{"compound": "Ga₂O₃ in the amorphous state", "system": "O atom (bonded to 3 Ga; 3.95 Å from the defect) at an O vacancy holding one H (charge +1; as H on metal; the missing O was bonded to 3 Ga; nearest metals Ga at 1.9 Å, Ga at 2.1 Å, Ga at 2.1 Å, Ga at 3.0 Å and Ga at 3.2 Å)", "method": "HSE06 on r2SCAN geometries", "remark": "such values missed their lab check; a learned potential made the glass", "quadrupole coupling C_Q of ¹⁷O [MHz]": 4.59}
{"compound": "4H-SiC", "system": "B–Ga defect pair (B_C–Ga_Si), 4H polytype, charge -1, spin 1/2, on the hexagonal site of Si and the quasi-cubic site of C, about Cs symmetry, nucleus: Ga with 3 C at 1.98 Å and 1 B at 2.12 Å, part of the defect, 2.12 Å from the atom with the most spin", "method": "r2SCAN on HSE06 geometries", "quadrupole coupling eQVzz/h of ⁶⁹Ga [MHz]": 35.4, "net spin on the atom (in its Voronoi cell) [electrons]": 0.142}
{"compound": "added W atom in a-Si₄O₅N₂", "system": "charge +2, Fermi level at mid-gap, mean over cells' lowest sites", "method": "HSE06 on r2SCAN geometries", "remark": "not checked against measurements; a learned potential made the glass", "solution energy (against a free W atom) [eV]": -1.94}
{"compound": "C diffusion along the coincidence interface of Cu(111) with N-terminated TiN(111)", "system": "matched at 4:3 surface cells, rotated by 30°, TiN strained by -2.4% and -2.4%", "method": "DFT (PBEsol)", "remark": "the same calculation in r2SCAN missed its lab check; an idealized interface", "activation energy including any defect formation (along [-101]) [eV]": 1.17, "activation energy including any defect formation (along [1-21]) [eV]": 1.17, "activation energy in the easiest direction minus the bulk's [eV]": -0.03, "activation energy in the easiest direction minus the bulk's, plus the segregation energy [eV]": -0.18}
{"compound": "bare AlN(10-10)", "system": "ordered monolayer of the phosphonic acid C10H6F17O3P (R-PO(OH)2 → RPO3H* + H*, R = 1H,1H,2H,2H-perfluorodecyl, H* on a surface anion)", "method": "BEEF-vdW on rev-vdW-DF2 geometries", "remark": "not checked against measurements; a small difference, which magnifies errors; at one density or more, protons moved, so the layer isn't quite the equation's product", "reaction energy per added molecule (on going from 2.16 to 2.59 per nm², negative if favourable) [eV]": -6.5, "reaction energy per added molecule (on going from 2.59 to 3.24 per nm², negative if favourable) [eV]": -8.5}
{"compound": "H-covered Si(110) surface, apart from the reacting sites", "system": "reaction Cl* + H* → HCl(g) (recombinative desorption) at two top atoms that face each other across a trough (Si-Cl and Si-H), 1.25 nm² cell", "method": "transition-state theory on rev-vdW-DF2//r2SCAN+rVV10", "remark": "r2SCAN+rVV10 missed its lab check on barriers; the products lie above the transition state", "log10 of the rate constant of crossing the barrier in s⁻¹ (400 °C)": -6.0, "log10 of the rate constant of crossing the barrier in s⁻¹ (600 °C)": -1.4, "log10 of the rate constant of crossing the barrier in s⁻¹ (800 °C)": 1.5, "log10 of the rate constant of crossing the barrier in s⁻¹ (1000 °C)": 3.5}
{"compound": "Co", "space_group": "P63/mmc", "system": "free-standing 1.19 nm thick (0001) film, 6 atomic layers, with 9.6 Cl atoms/nm² adsorbed in an ordered layer on the top face, 300 K, current along [11-20]", "method": "DFT (PBEsol)", "remark": "not checked against measurements; the adsorbed atoms are so close that they probably repel and overlap", "ballistic conductance per width (Fermi level shifted by -0.2 eV) [G₀/nm]": 14.3, "ballistic conductance per width (Fermi level shifted by -0.1 eV) [G₀/nm]": 14.4, "ballistic conductance per width (Fermi level shifted by +0.1 eV) [G₀/nm]": 15.1, "ballistic conductance per width (Fermi level shifted by +0.2 eV) [G₀/nm]": 15.7}
{"compound": "perovskite CaTiO3 with 2 Na for Ca and 2 Ta for Ti in 8 formula units", "system": "one quasi-random cell, stress-free, space group P1, pseudocubic axes a ≤ b ≤ c", "method": "DFT (PBEsol)", "remark": "not checked against measurements; the perovskite cell's tilts and polarity may come from its cation order; includes local shifts around the defects", "mean polar displacement of Ti along a [Å]": 0.004, "mean polar displacement of Ti along b [Å]": 0.028, "mean polar displacement of Ti along c [Å]": 0.108}
{"compound": "Ti(CH₃)Cl₃* + H* → Ti(CH₃)Cl₂* + HCl* on Si/Ti-terminated C54-type TiSi₂(131) (a < b < c setting)", "method": "harmonic transition-state theory on r2SCAN+rVV10//rev-vdW-DF2", "remark": "the same calculation in rev-vdW-DF2 missed its lab check on barriers; the path's real top is probably higher; probably too high; only an estimate, as no saddle converged; a reactant or product has no intact minimum", "log10 of the forward rate constant in s⁻¹ (200 °C, per site at unit coverages)": -8.6, "log10 of the forward rate constant in s⁻¹ (300 °C, per site at unit coverages)": -4.5, "log10 of the forward rate constant in s⁻¹ (400 °C, per site at unit coverages)": -1.6}
{"compound": "ordered Hf₀.₅Zr₀.₅O₂", "space_group": "No. 7", "system": "Ti–Y defect pair (Ti_Hf–Y_Hf), polar orthorhombic phase, Hf and Zr in alternate (001) planes, charge 0, spin 1/2, about C1 symmetry, nucleus: Zr with 7 O at 2.03 to 2.29 Å, 2.27 Å from the atom with the most spin", "method": "HSE06 hybrid DFT", "remark": "not checked against measurements; a lower, rearranged state exists", "quadrupole coupling eQVzz/h of ⁹¹Zr [MHz]": -35.7, "field-gradient asymmetry η": 0.46}
{"compound": "model 3 of the SiO₂/Si(001) interface", "system": "Si atom (bonded to 4 Si at 2.43 to 2.51 Å; 1.8 Å from the defect's centre; 3.4 Å into the Si from the interface) at a Si vacancy with added H (charge 0; spin moment 1 μB; 3.0 Å into the Si from the interface) in a stack", "method": "HSE06 ΔSCF", "remark": "atoms' shifts narrowly missed their lab check; one small model of the interface; the mean of any spin-split line; atoms move off their sites; the frozen core made Si's shifts 12% too large in test molecules", "core-level Si 2p binding-energy shift (relative to the mean line inside the Si without the defect) [eV]": 0.25}
{"compound": "reaction H2* → 2 H* on Si-terminated PtSi(011) (axes b < a < c) precovered with 11.4 F per nm²", "system": "1.58 nm² cell", "method": "r2SCAN+rVV10//rev-vdW-DF2", "remark": "the same calculation in rev-vdW-DF2 missed its lab check on clean surfaces' barriers; the surface itself rearranges; the layer rearranges into a lower form than its reference; an adsorbed state may be short-lived; the layer has a lower arrangement that the search missed; counts from the reactant's rearranged layer; the search may have missed a lower arrangement of the layer; may include a further rebuilding of the surface; the layer is metastable", "activation barrier from the adsorbed reactant [eV]": 1.30}
{"compound": "gaseous Sc(OiPr)2", "system": "name: diisopropoxoscandium", "method": "ωB97M-V//ωB97X-D3(BJ)", "remark": "not checked against measurements", "adiabatic electron affinity [eV]": 0.69}
{"compound": "MgO", "space_group": "Fm-3m", "system": "N on O's site next to Ti on Mg's site, in its lowest form at each charge", "method": "HSE06 hybrid DFT", "remark": "the supercell may bias an open shell's anisotropy; not checked against measurements", "lowest principal value of the elastic dipole (positive if it expands the crystal) (charge -1, Fermi level at the valence band top) [eV]": 7.5, "middle principal value of the elastic dipole (positive if it expands the crystal) (charge -1, Fermi level at the valence band top) [eV]": 8.0, "highest principal value of the elastic dipole (positive if it expands the crystal) (charge -1, Fermi level at the valence band top) [eV]": 9.7}
{"compound": "adsorbed atomic Cl on Al-terminated Al₃Ta(110) precovered with 2.9 × 10¹⁴ I atoms/cm²", "system": "1.4 nm² cell", "method": "r2SCAN+rVV10//rev-vdW-DF2", "remark": "the same calculation in rev-vdW-DF2 missed its lab check on clean surfaces", "adsorption energy (negative if bound) [eV]": -3.69, "change in adsorption energy from the clean surface (positive if weaker) [eV]": 0.23}
{"compound": "gas-phase ligand exchange SiH₂(CH₃)(N(CH₃)₂) + SiH₄ → SiH₃N(CH₃)₂ + SiH₃CH₃", "method": "CCSD(T)//ωB97X-D3(BJ)", "remark": "not checked against measurements", "activation enthalpy at 298 K (from separated reactants, singlet path) [kJ/mol]": 264.8}